Hf6In2N [Fm-3m] by r2SCAN (remark: the magnetic order is undecided) → net magnetic moment μ 0.09 μ_B/atom